Computed values

gallium(III) nitride, P_N–F_N pair, charge +1, spin 1/2, about C1 symmetry, nucleus: Ga with 4 N at 1.94 to 1.95 Å, 3.14 Å from the atom with the most spin by HSE06 (remark: this charge is never the stable one) => quadrupole coupling eQVzz/h of ⁶⁹Ga 5.01 MHz, field-gradient asymmetry η 0.72, net spin on the atom (in its Voronoi cell) 0.008 electrons, net s spin on the atom (in its PAW sphere) 0.003 electrons, net p spin on the atom (in its PAW sphere) 0.004 electrons, net d spin on the atom (in its PAW sphere) 0.002 electrons